We ran a mean-field microkinetic model on rev-vdW-DF2 (worse than guessing on published processes) on thermal ALD of CuAl2 on Al/Cu-terminated θ-CuAl2(101) from [CuI]3, then AlCl3, then H2 (doses: 10 Pa for 2 s then 100 Pa for 10 s then 100 Pa for 10 s, with 5 s purges) (remark: this model missed its lab check; growth may be false or begin too cold, as the functionals may put it too far downhill; growth from the precursor alone may be false; saturation is unsure, as dense layers rebuild the surface; by-products leave only because the model's crowding weakens their binding; unlimited, CVD-like growth from an endless supply of gas, off the film's composition) and found that its net Al growth per cycle (200 °C) is 0.00 atoms/nm², its net Cu growth per cycle (200 °C) is 1900 atoms/nm², its net Al growth per cycle (300 °C) is 0.00 atoms/nm², its net Cu growth per cycle (300 °C) is 44000 atoms/nm², its net Al growth per cycle (400 °C) is 0.00 atoms/nm² and its net Cu growth per cycle (400 °C) is 150000 atoms/nm². We ran a mean-field microkinetic model on r2SCAN+rVV10//rev-vdW-DF2 (worse than guessing on published processes) on thermal ALD of RuAl on Al-terminated RuAl(100) from RuCp2, then Al(CH3CH(CH2)CH3)3 (doses: 10 Pa for 2 s then 100 Pa for 10 s, with 5 s purges) (remark: this model missed its lab check; the model has no sink for the precursor's carbon, so any that stays limits growth; the cycles deposit an excess of the co-reactant's metal; the co-reactant alone keeps depositing its own metal) and found that its net Al growth per cycle (200 °C) is 1800 atoms/nm². When thermal ALD of NiAl on Al-terminated NiAl(100) from Ni(dmap)2, then AlCl3, then H2 (doses: 10 Pa for 2 s then 100 Pa for 10 s then 100 Pa for 10 s, with 5 s purges, dmap: 1-dimethylamino-2-propoxide) is calculated with a mean-field microkinetic model on optB88-vdW//rev-vdW-DF2 (worse than guessing on published processes) (remark: this model missed its lab check; growth from the precursor alone may be false; the precursor already loosens a ligand as it lands; the model has no sink for the precursor's carbon, so any that stays limits growth; saturation is unsure, as dense layers rebuild the surface; unlimited, CVD-like growth from an endless supply of gas, off the film's composition, with solid Al2O3 favoured; not yet steady), the net Al growth per cycle (300 °C) is 0.53 atoms/nm² and the net Ni growth per cycle (300 °C) is 35000 atoms/nm². We ran a mean-field microkinetic model on rev-vdW-DF2 (worse than guessing on published processes) on thermal ALD of ZrAl3 on Al-terminated D023-ZrAl3(110) from Zr(N(CH3)2)3Cp, then AlI3, then H2 (doses: 10 Pa for 2 s then 100 Pa for 10 s then 100 Pa for 10 s, with 5 s purges) (remark: this model missed its lab check; the model has no sink for the precursor's carbon, so any that stays limits growth; saturation is unsure, as dense layers rebuild the surface; no growth of ZrAl3, with solid ZrN favoured; that may be false, as this functional puts deposition too far uphill) and found that its net Al growth per cycle (200 °C) is 0.00 atoms/nm² and its net Zr growth per cycle (200 °C) is 0.00 atoms/nm².